Compound & Space group & System & Theory & Remark & Result \\
\hline
monoclinic HfO₂ & P2₁/c & pair made of a vacancy on the O sublattice and Si replacing Hf (V(O)–Si(Hf)), O site in a shell of 3 Hf, mean radius 2.08 Å, charge states 0 and -1 with net moments of 0 μB and 1 μB respectively & HISS & the host also self-traps holes; such values missed their lab check & vertical emission energy if radiative (hole capture at charge -1) 3.92 eV \\
AlN & - & pair made of a vacancy on the Al sublattice and Mg replacing Al (V(Al)–Mg(Al)), spin magnetic moments of 3 and 2 μB in charge states -1 and -2, respectively & r2SCAN & the spin is unsure; the pair isn't bound at some charges; such energies were too low in their lab check & vertical emission energy if radiative (electron capture at charge -1) 2.58 eV; vertical photoionization energy (electron release from charge -2) 3.61 eV; vertical emission energy if radiative (hole capture at charge -2) 1.29 eV; vertical photoionization energy (hole release from charge -1) 2.33 eV \\
InGaZnO₄ & P2/m & pair made of a native O interstitial and W replacing In (Oᵢ–W(In)), cation-ordered model, 6-fold O-coordinated In site, mean neighbour distance 2.19 Å, spin moment 0 μB at charge +3 and 1 μB at charge +2, higher-energy local minimum at charge +3 & DD-r2SCAN & a lower electronic state was found; one charge is never the lowest (negative U); such values missed their lab check & vertical emission energy if radiative (electron capture at charge +3) 0.49 eV; vertical photoionization energy (hole release from charge +3) 3.59 eV \\
3C-SiC & F-43m & Ru on Si's site, net spin 1 μB at charge +1 and 0 μB at charge 0 & HSE06 & such energies were too low in their lab check & vertical emission energy if radiative (electron capture at charge +1) 1.20 eV; vertical photoionization energy (electron release from charge 0) 1.66 eV; vertical emission energy if radiative (hole capture at charge 0) 0.57 eV; vertical photoionization energy (hole release from charge +1) 1.03 eV \\
diamond (C) & - & S substitutional (S(C)), spin magnetic moments of 1 and 0 μB in charge states +1 and 0, respectively & HSE06 & such energies were too low in their lab check & vertical emission energy if radiative (electron capture at charge +1) 0.98 eV; vertical photoionization energy (electron release from charge 0) 2.10 eV; vertical emission energy if radiative (hole capture at charge 0) 3.20 eV; vertical photoionization energy (hole release from charge +1) 4.32 eV \\
MgO & - & Pt replacing Mg (Pt(Mg)), spin magnetic moments of 0 and 1 μB in charge states +2 and +1, respectively & HSE06 & such energies were too low in their lab check & vertical emission energy if radiative (electron capture at charge +2) 2.03 eV; vertical photoionization energy (electron release from charge +1) 5.54 eV; vertical emission energy if radiative (hole capture at charge +1) 1.00 eV; vertical photoionization energy (hole release from charge +2) 4.51 eV \\
GaAs & - & pair made of a vacancy on the Ga sublattice and C replacing As (V(Ga)–C(As)), spin magnetic moments of 2 and 1 μB in charge states -2 and -3, respectively & HISS & the pair isn't bound at some charges; such values missed their lab check & vertical emission energy if radiative (electron capture at charge -2) 0.47 eV; vertical photoionization energy (electron release from charge -3) 1.07 eV; vertical emission energy if radiative (hole capture at charge -3) 0.65 eV; vertical photoionization energy (hole release from charge -2) 1.25 eV \\
rutile TiO₂ & P4₂/mnm & Os replacing Ti (Os(Ti)), spin magnetic moments of 1 and 0 μB in charge states -1 and -2, respectively & r2SCAN & the spin is unsure; depends on the cell's size; the host also self-traps holes; such energies were too low in their lab check & vertical emission energy if radiative (hole capture at charge -2) 1.71 eV \\
beta-Ga₂O₃ & C2/m & pair made of a vacancy on the Ga sublattice and Zr replacing Ga (V(Ga)–Zr(Ga)), on Ga bonded to 4 O at 1.84 Å on average and Ga bonded to 4 O at 1.84 Å on average, magnetization 2 μB per cell at charge 0 and 1 μB per cell at charge -1 & HSE06 & it has rearranged away from the named sites; one charge is never the lowest (negative U); the host also self-traps holes; such energies were too low in their lab check & vertical emission energy if radiative (hole capture at charge -1) 0.62 eV; vertical photoionization energy (hole release from charge 0) 3.16 eV \\
ordered Hf₀.₅Zr₀.₅O₂ & Pc & pair made of a vacancy on the O sublattice and Mg replacing Hf (V(O)–Mg(Hf)), at an O site coordinated by 2 Hf and 2 Zr (mean distance 2.19 Å), magnetic moment 1 μB in charge state -1 and 0 μB in charge state -2, metastable configuration in charge state -1 & HISS & the host also self-traps holes; such values missed their lab check & vertical emission energy if radiative (hole capture at charge -2) 4.00 eV; vertical photoionization energy (hole release from charge -1) 5.98 eV \\
Si & - & pair made of a Se substitutional and a S substitutional (Se(Si)–S(Si)), spin magnetic moments of 1 and 0 μB in charge states +1 and 0, respectively & DD-r2SCAN & depends on the cell's size; such values missed their lab check & vertical emission energy if radiative (electron capture at charge +1) 0.16 eV; vertical photoionization energy (electron release from charge 0) 0.19 eV; vertical emission energy if radiative (hole capture at charge 0) 0.95 eV; vertical photoionization energy (hole release from charge +1) 0.99 eV \\
CaF2 & Fm-3m & O on F's site, net spin 0 μB at charge +1 and 1 μB at charge 0 & HSE06 & a lower electronic state was found; such energies were too low in their lab check & vertical emission energy if radiative (electron capture at charge +1) 1.59 eV; vertical photoionization energy (hole release from charge +1) 7.85 eV \\
α-Al2O3 & R-3c & F on O's site next to a vacancy of O, net spin 1 μB at charge +2 and 0 μB at charge +1 & HSE06 & the pair isn't bound at some charges; such energies were too low in their lab check & vertical emission energy if radiative (electron capture at charge +2) 2.87 eV; vertical photoionization energy (electron release from charge +1) 6.19 eV; vertical emission energy if radiative (hole capture at charge +1) 1.92 eV; vertical photoionization energy (hole release from charge +2) 5.24 eV \\
GaN & - & pair made of As replacing N and As replacing N (As(N)–As(N)), spin magnetic moments of 1 and 0 μB in charge states +1 and 0, respectively & r2SCAN & such energies were too low in their lab check & vertical emission energy if radiative (electron capture at charge +1) 1.03 eV; vertical photoionization energy (electron release from charge 0) 2.04 eV; vertical emission energy if radiative (hole capture at charge 0) 0.32 eV; vertical photoionization energy (hole release from charge +1) 1.33 eV \\
monoclinic ZrO₂ & P2₁/c & C replacing O (C(O)), O site in a shell of 3 Zr, mean radius 2.09 Å, charge states +4 and +3 with net moments of 0 μB and 1 μB respectively & DD-r2SCAN & it has rearranged away from the named sites; the host also self-traps holes; such values missed their lab check & vertical emission energy if radiative (hole capture at charge +3) 1.55 eV; vertical photoionization energy (hole release from charge +4) 4.16 eV \\
quartz (SiO₂) & P3₂21 & pair made of Sn replacing Si and S replacing O (Sn(Si)–S(O)), net magnetization 0 μB (q = +2), 1 μB (q = +1), metastable geometry for q = +1 & r2SCAN & it has rearranged away from the named sites; one charge is never the lowest (negative U); such energies were too low in their lab check & vertical emission energy if radiative (electron capture at charge +2) 3.66 eV; vertical photoionization energy (hole release from charge +2) 2.94 eV \\
GaP & - & Ge replacing P (Ge(P)), spin magnetic moments of 1 and 0 μB in charge states 0 and -1, respectively & DD-r2SCAN & such values missed their lab check & vertical emission energy if radiative (electron capture at charge 0) 1.86 eV; vertical photoionization energy (hole release from charge 0) 0.49 eV \\
hexagonal La₂O₃ & - & Sn replacing La (Sn(La)), net magnetization 0 μB (q = -1), 1 μB (q = -2), metastable geometry for q = -1 & HSE06 & one charge is never the lowest (negative U); the host also self-traps holes; such energies were too low in their lab check & vertical emission energy if radiative (hole capture at charge -2) 3.07 eV \\
ZnO & - & Te replacing O (Te(O)), net magnetization 0 μB (q = +4), 1 μB (q = +3), metastable geometry for q = +3 & DD-r2SCAN & the same atoms are lower as another defect; a lower electronic state was found; one charge is never the lowest (negative U); an unsure charge correction; such values missed their lab check & vertical emission energy if radiative (electron capture at charge +4) 1.18 eV; vertical photoionization energy (hole release from charge +4) 2.17 eV \\
cubic In₂O₃ & - & pair made of an interstitial H atom and N replacing O (Hᵢ–N(O)), net magnetization 1 μB (q = +1), 0 μB (q = 0), metastable geometry for q = +1 & HISS & one charge is never the lowest (negative U); such values missed their lab check & vertical emission energy if radiative (electron capture at charge +1) 1.08 eV; vertical photoionization energy (electron release from charge 0) 3.24 eV \\